| crystal | space group | method | result |
|---|---|---|---|
| PbSn$_{4}$Te$_{5}$ | I4/mmm | r2SCAN+rVV10 | energy of formation -0.32 eV/atom |
| Mg$_{8}$CrPd$_{40}$Sb$_{7}$ | I4/mmm | r2SCAN meta-GGA | density 9.47 g/cm³; energy above competing phases 29 meV/atom; cohesive energy 4.01 eV/atom; states at Fermi level 0.35 per eV per atom |